Formula  Theory  Remark  Migration energy of the Al–vacancy pair on Ir sites [eV]
Al diffusion in bulk Ir  r2SCAN  this method missed its lab check  2.50